{"formula": "Ba12Pt5P", "sg": "C2/m", "xc": "r2SCAN+rVV10", "partial DOS of Ba 5d states at EF per eV and Ba atom": 0.61, "partial DOS of Pt 5d states at EF per eV and Pt atom": 0.038, "partial DOS of P 3p states at EF per eV and P atom": 0.58}
{"formula": "triclinic C₄₄H₂₆", "sg": "P1̄", "xc": "r2SCAN+rVV10", "C–H nearest-neighbor distance [Å]": 1.08, "shortest C–C bond length [Å]": 1.36}
{"formula": "monoclinic VMn₅O₈", "sg": "C2/m", "xc": "r2SCAN+U", "net magnetization [T]": 0.29}
{"formula": "monoclinic Zn₃AuCa₃", "sg": "C2/m", "xc": "r2SCAN", "400–700 nm absorption cross section per volume of a sphere in water in the small-particle limit [μm²/μm³]": 32, "700–1350 nm absorption cross section per volume of a sphere in water in the small-particle limit [μm²/μm³]": 4.3}
{"formula": "orthorhombic In₂Au₄Pd", "sg": "Cmmm", "xc": "r2SCAN", "shear elastic modulus [GPa]": 24.9, "elastic modulus (E) [GPa]": 69.8, "ν": 0.40, "theoretical density [g/cc]": 13.8, "modulus of hydrostatic compression [GPa]": 117, "universal anisotropic index": 0.43}
{"formula": "monoclinic Sn₂Cu₂Y", "sg": "P2₁/m", "xc": "r2SCAN", "(ρλ)_max (worst transport axis) [×10⁻¹⁶ Ω m²]": 22.2}
{"formula": "monoclinic CsHSO₄", "sg": "P2₁/m", "xc": "r2SCAN+SOC", "valence-band spin splitting [meV]": 0.00, "valence-band spin-splitting strength αv [eV Å]": 0.00, "magnitude of the conduction-band spin splitting [meV]": 0.00, "spin-splitting parameter α of the conduction band [eV Å]": 0.00}
{"formula": "orthorhombic MnBiCsSe₃", "sg": "Cmcm", "xc": "r2SCAN+rVV10", "Mn–Se nearest-neighbor distance [Å]": 2.52, "Bi–Se nearest-neighbor distance [Å]": 2.94, "Cs–Se nearest-neighbor distance [Å]": 3.61}